First-principles data

r2SCAN gives Ni3Rh3S8 in R-3m an unscreened plasma frequency of 1.86 eV, a Fermi velocity vF (rms) of 2.07 ×10⁵ m/s, a product of resistivity and mean free path of 32.6 ×10⁻¹⁶ Ω m², a smallest intraband plasma frequency of 1.81 eV, a maximum plasma frequency of 1.88 eV and a product of bulk resistivity and mean free path (ρ0λ) along the optimal axis of 31.4 ×10⁻¹⁶ Ω m². r2SCAN gives monoclinic Ir1 La6 Rh2 in P21/c, #14 an unscreened plasma frequency of 1.89 eV, a Fermi velocity vF (rms) of 2.00 ×10⁵ m/s, a product of resistivity and mean free path of 30.0 ×10⁻¹⁶ Ω m², a smallest intraband plasma frequency of 1.78 eV, a maximum plasma frequency of 1.94 eV and a product of bulk resistivity and mean free path (ρ0λ) along the optimal axis of 27.9 ×10⁻¹⁶ Ω m². r2SCAN predicts that CaNiGe in P4/nmm has an unscreened plasma frequency of 4.14 eV, a Fermi velocity vF (rms) of 4.20 ×10⁵ m/s, a product of resistivity and mean free path of 12.6 ×10⁻¹⁶ Ω m², a smallest intraband plasma frequency of 2.75 eV, a maximum plasma frequency of 4.68 eV and a product of bulk resistivity and mean free path (ρ0λ) along the optimal axis of 9.77 ×10⁻¹⁶ Ω m². r2SCAN gives monoclinic Pd2 Sc3 Si4 in C2/m, #12 an unscreened plasma frequency of 3.04 eV, a Fermi velocity vF (rms) of 4.25 ×10⁵ m/s, a product of resistivity and mean free path of 24.0 ×10⁻¹⁶ Ω m², a smallest intraband plasma frequency of 2.14 eV, a maximum plasma frequency of 3.52 eV and a product of bulk resistivity and mean free path (ρ0λ) along the optimal axis of 18.4 ×10⁻¹⁶ Ω m². r2SCAN predicts that tetragonal Al2 Co1 La1 Mg1 in P4/mmm, #123 has an unscreened plasma frequency of 2.23 eV, a Fermi velocity vF (rms) of 4.62 ×10⁵ m/s, a product of resistivity and mean free path of 47.7 ×10⁻¹⁶ Ω m², a smallest intraband plasma frequency of 1.64 eV, a maximum plasma frequency of 2.47 eV and a product of bulk resistivity and mean free path (ρ0λ) along the optimal axis of 37.4 ×10⁻¹⁶ Ω m². r2SCAN gives Ag3Ga2Sn2 in P-1 an unscreened plasma frequency of 6.50 eV, a Fermi velocity vF (rms) of 10.1 ×10⁵ m/s, a product of resistivity and mean free path of 12.4 ×10⁻¹⁶ Ω m², a smallest intraband plasma frequency of 5.05 eV, a maximum plasma frequency of 7.33 eV and a product of bulk resistivity and mean free path (ρ0λ) along the optimal axis of 10.4 ×10⁻¹⁶ Ω m². r2SCAN gives CaY2Pt3 in P4/mmm an unscreened plasma frequency of 6.16 eV, a Fermi velocity vF (rms) of 8.18 ×10⁵ m/s, a product of resistivity and mean free path of 11.1 ×10⁻¹⁶ Ω m², a smallest intraband plasma frequency of 6.14 eV, a maximum plasma frequency of 6.19 eV and a product of bulk resistivity and mean free path (ρ0λ) along the optimal axis of 10.8 ×10⁻¹⁶ Ω m². r2SCAN gives WBe22 in Fd-3m an unscreened plasma frequency of 3.82 eV, a Fermi velocity vF (rms) of 5.61 ×10⁵ m/s and a product of resistivity and mean free path of 19.8 ×10⁻¹⁶ Ω m². r2SCAN gives HfCuAl in Imm2 an unscreened plasma frequency of 4.08 eV, a Fermi velocity vF (rms) of 4.64 ×10⁵ m/s, a product of resistivity and mean free path of 14.1 ×10⁻¹⁶ Ω m², a smallest intraband plasma frequency of 3.19 eV, a maximum plasma frequency of 4.77 eV and a product of bulk resistivity and mean free path (ρ0λ) along the optimal axis of 10.4 ×10⁻¹⁶ Ω m². r2SCAN predicts that monoclinic Au2 Ca8 Rh1 in C2/m, #12 has an unscreened plasma frequency of 2.93 eV, a Fermi velocity vF (rms) of 3.87 ×10⁵ m/s, a product of resistivity and mean free path of 24.3 ×10⁻¹⁶ Ω m², a smallest intraband plasma frequency of 2.65 eV, a maximum plasma frequency of 3.39 eV and a product of bulk resistivity and mean free path (ρ0λ) along the optimal axis of 19.1 ×10⁻¹⁶ Ω m². r2SCAN predicts that V6NiAu in Pm-3 has an unscreened plasma frequency of 2.46 eV, a Fermi velocity vF (rms) of 1.77 ×10⁵ m/s and a product of resistivity and mean free path of 16.2 ×10⁻¹⁶ Ω m². r2SCAN predicts that LaRuSbO in P4/nmm has an unscreened plasma frequency of 2.40 eV, a Fermi velocity vF (rms) of 3.94 ×10⁵ m/s, a product of resistivity and mean free path of 34.8 ×10⁻¹⁶ Ω m², a smallest intraband plasma frequency of 0.29 eV, a maximum plasma frequency of 2.93 eV and a product of bulk resistivity and mean free path (ρ0λ) along the optimal axis of 23.3 ×10⁻¹⁶ Ω m². r2SCAN gives trigonal Ba1 Ca3 Sr8 in P-31m, #162 an unscreened plasma frequency of 1.76 eV, a Fermi velocity vF (rms) of 2.64 ×10⁵ m/s, a product of resistivity and mean free path of 50.2 ×10⁻¹⁶ Ω m², a smallest intraband plasma frequency of 1.75 eV, a maximum plasma frequency of 1.76 eV and a product of bulk resistivity and mean free path (ρ0λ) along the optimal axis of 47.7 ×10⁻¹⁶ Ω m². r2SCAN gives hexagonal Al1 As2 Sc6 in P-62m, #189 an unscreened plasma frequency of 1.75 eV, a Fermi velocity vF (rms) of 2.31 ×10⁵ m/s, a product of resistivity and mean free path of 39.9 ×10⁻¹⁶ Ω m², a smallest intraband plasma frequency of 1.51 eV, a maximum plasma frequency of 2.15 eV and a product of bulk resistivity and mean free path (ρ0λ) along the optimal axis of 26.4 ×10⁻¹⁶ Ω m². r2SCAN predicts that orthorhombic Al3 Fe4 Ga1 in Pmmm, #47 has an unscreened plasma frequency of 2.09 eV, a Fermi velocity vF (rms) of 3.11 ×10⁵ m/s, a product of resistivity and mean free path of 39.0 ×10⁻¹⁶ Ω m², a smallest intraband plasma frequency of 1.98 eV, a maximum plasma frequency of 2.19 eV and a product of bulk resistivity and mean free path (ρ0λ) along the optimal axis of 35.6 ×10⁻¹⁶ Ω m². r²SCAN+rVV10 gives hexagonal Bi3 La10 Te3 in P-62m, #189 an unscreened plasma frequency of 2.62 eV, a Fermi velocity vF (rms) of 3.66 ×10⁵ m/s, a product of resistivity and mean free path of 29.1 ×10⁻¹⁶ Ω m², a smallest intraband plasma frequency of 2.07 eV, a maximum plasma frequency of 3.47 eV and a product of bulk resistivity and mean free path (ρ0λ) along the optimal axis of 18.5 ×10⁻¹⁶ Ω m². r2SCAN predicts that orthorhombic Rh1 Sc3 Si3 in Pnma, #62 has an unscreened plasma frequency of 1.75 eV, a Fermi velocity vF (rms) of 2.16 ×10⁵ m/s, a product of resistivity and mean free path of 39.1 ×10⁻¹⁶ Ω m², a smallest intraband plasma frequency of 1.58 eV, a maximum plasma frequency of 1.88 eV and a product of bulk resistivity and mean free path (ρ0λ) along the optimal axis of 33.8 ×10⁻¹⁶ Ω m². r²SCAN+U predicts that orthorhombic Mn1 O4 Rh1 in Cmmm, #65 has an unscreened plasma frequency of 1.54 eV, a Fermi velocity vF (rms) of 1.79 ×10⁵ m/s, a product of resistivity and mean free path of 40.6 ×10⁻¹⁶ Ω m², a smallest intraband plasma frequency of 1.23 eV, a maximum plasma frequency of 1.91 eV and a product of bulk resistivity and mean free path (ρ0λ) along the optimal axis of 27.2 ×10⁻¹⁶ Ω m². r2SCAN predicts that tetragonal Ag3 Mn1 Pd4 in I4/mmm, #139 has an unscreened plasma frequency of 5.72 eV, a Fermi velocity vF (rms) of 8.25 ×10⁵ m/s, a product of resistivity and mean free path of 13.9 ×10⁻¹⁶ Ω m², a smallest intraband plasma frequency of 5.69 eV, a maximum plasma frequency of 5.77 eV and a product of bulk resistivity and mean free path (ρ0λ) along the optimal axis of 13.5 ×10⁻¹⁶ Ω m². r2SCAN gives monoclinic Ag3 Al1 La6 in P21/m, #11 an unscreened plasma frequency of 1.57 eV, a Fermi velocity vF (rms) of 1.71 ×10⁵ m/s, a product of resistivity and mean free path of 37.5 ×10⁻¹⁶ Ω m², a smallest intraband plasma frequency of 1.36 eV, a maximum plasma frequency of 1.84 eV and a product of bulk resistivity and mean free path (ρ0λ) along the optimal axis of 29.1 ×10⁻¹⁶ Ω m². r²SCAN+U+rVV10 gives monoclinic F2 Te1 V1 in P2/c, #13 an unscreened plasma frequency of 5.96 eV, a Fermi velocity vF (rms) of 11.4 ×10⁵ m/s, a product of resistivity and mean free path of 19.0 ×10⁻¹⁶ Ω m², a smallest intraband plasma frequency of 0.71 eV, a maximum plasma frequency of 7.65 eV and a product of bulk resistivity and mean free path (ρ0λ) along the optimal axis of 12.1 ×10⁻¹⁶ Ω m². r2SCAN gives LaScNi2As2 in P-3m1 an unscreened plasma frequency of 2.60 eV, a Fermi velocity vF (rms) of 4.14 ×10⁵ m/s, a product of resistivity and mean free path of 32.2 ×10⁻¹⁶ Ω m², a smallest intraband plasma frequency of 2.55 eV, a maximum plasma frequency of 2.70 eV and a product of bulk resistivity and mean free path (ρ0λ) along the optimal axis of 27.6 ×10⁻¹⁶ Ω m². r2SCAN gives CuZr5S10 in P1 an unscreened plasma frequency of 1.82 eV, a Fermi velocity vF (rms) of 2.68 ×10⁵ m/s, a product of resistivity and mean free path of 42.7 ×10⁻¹⁶ Ω m², a smallest intraband plasma frequency of 0.90 eV, a maximum plasma frequency of 2.19 eV and a product of bulk resistivity and mean free path (ρ0λ) along the optimal axis of 30.8 ×10⁻¹⁶ Ω m². r2SCAN predicts that tetragonal Ge2 Ni4 Sr1 in I4/mcm, #140 has an unscreened plasma frequency of 3.71 eV, a Fermi velocity vF (rms) of 3.60 ×10⁵ m/s, a product of resistivity and mean free path of 13.4 ×10⁻¹⁶ Ω m², a smallest intraband plasma frequency of 3.24 eV, a maximum plasma frequency of 4.50 eV and a product of bulk resistivity and mean free path (ρ0λ) along the optimal axis of 8.88 ×10⁻¹⁶ Ω m². r2SCAN gives monoclinic C5 Hf6 O1 in C2/m, #12 an unscreened plasma frequency of 5.09 eV, a Fermi velocity vF (rms) of 8.15 ×10⁵ m/s, a product of resistivity and mean free path of 15.7 ×10⁻¹⁶ Ω m², a smallest intraband plasma frequency of 4.99 eV, a maximum plasma frequency of 5.14 eV and a product of bulk resistivity and mean free path (ρ0λ) along the optimal axis of 15.3 ×10⁻¹⁶ Ω m². r2SCAN gives tetragonal Ag2 Sn2 Sr1 in I4/mmm, #139 an unscreened plasma frequency of 6.48 eV, a Fermi velocity vF (rms) of 10.2 ×10⁵ m/s, a product of resistivity and mean free path of 12.5 ×10⁻¹⁶ Ω m², a smallest intraband plasma frequency of 4.85 eV, a maximum plasma frequency of 7.15 eV and a product of bulk resistivity and mean free path (ρ0λ) along the optimal axis of 10.6 ×10⁻¹⁶ Ω m². r2SCAN predicts that tetragonal Ca2 Ga1 Ge4 Zn3 in P-4m2, #115 has an unscreened plasma frequency of 4.90 eV, a Fermi velocity vF (rms) of 9.97 ×10⁵ m/s, a product of resistivity and mean free path of 23.1 ×10⁻¹⁶ Ω m², a smallest intraband plasma frequency of 0.97 eV, a maximum plasma frequency of 5.96 eV and a product of bulk resistivity and mean free path (ρ0λ) along the optimal axis of 15.8 ×10⁻¹⁶ Ω m². r2SCAN predicts that orthorhombic Pd1 Sn1 Te1 in Pca21, #29 has an unscreened plasma frequency of 1.61 eV, a Fermi velocity vF (rms) of 3.66 ×10⁵ m/s, a product of resistivity and mean free path of 75.4 ×10⁻¹⁶ Ω m², a smallest intraband plasma frequency of 1.45 eV, a maximum plasma frequency of 1.72 eV and a product of bulk resistivity and mean free path (ρ0λ) along the optimal axis of 66.6 ×10⁻¹⁶ Ω m². r2SCAN gives hexagonal Al3 Y2 Zn1 in P63/mmc, #194 an unscreened plasma frequency of 4.02 eV, a Fermi velocity vF (rms) of 4.26 ×10⁵ m/s, a product of resistivity and mean free path of 14.1 ×10⁻¹⁶ Ω m², a smallest intraband plasma frequency of 3.47 eV, a maximum plasma frequency of 4.93 eV and a product of bulk resistivity and mean free path (ρ0λ) along the optimal axis of 9.48 ×10⁻¹⁶ Ω m². r2SCAN predicts that tetragonal Pd2 Y1 Zn2 in I4/mmm, #139 has an unscreened plasma frequency of 5.69 eV, a Fermi velocity vF (rms) of 7.18 ×10⁵ m/s, a product of resistivity and mean free path of 11.7 ×10⁻¹⁶ Ω m², a smallest intraband plasma frequency of 5.23 eV, a maximum plasma frequency of 5.91 eV and a product of bulk resistivity and mean free path (ρ0λ) along the optimal axis of 10.8 ×10⁻¹⁶ Ω m². r2SCAN predicts that tetragonal Co1 Mn1 N2 in I-42d, #122 has an unscreened plasma frequency of 1.87 eV, a Fermi velocity vF (rms) of 2.35 ×10⁵ m/s, a product of resistivity and mean free path of 37.4 ×10⁻¹⁶ Ω m², a smallest intraband plasma frequency of 1.84 eV, a maximum plasma frequency of 1.92 eV and a product of bulk resistivity and mean free path (ρ0λ) along the optimal axis of 36.3 ×10⁻¹⁶ Ω m². r2SCAN predicts that rhombohedral C1 N3 Zr4 in R-3m, #166 has an unscreened plasma frequency of 6.79 eV, a Fermi velocity vF (rms) of 8.68 ×10⁵ m/s, a product of resistivity and mean free path of 9.75 ×10⁻¹⁶ Ω m², a smallest intraband plasma frequency of 5.97 eV, a maximum plasma frequency of 7.17 eV and a product of bulk resistivity and mean free path (ρ0λ) along the optimal axis of 8.90 ×10⁻¹⁶ Ω m².